Computed values

A surface W atom (bonded to 10 W, and to C of the adsorbate; 0.1 Å above the adsorbate-free surface's top heavy atom; one of 2 alike) beside intact adsorbed hexafluorobutadiene on pristine W(110) (at a coverage of 0.88/nm²) was studied in PBEsol ΔSCF on r2SCAN+rVV10 geometries (remark: its lab check passed, but had no case like this; at best metastable, as a reacted form is lower), where its W 4f7/2 binding energy (referenced to the Fermi level, calibrated to one measured line) equals 31.04 eV and its W 4f7/2 chemical shift referenced to the substrate's own W 4f7/2 line equals -0.36 eV.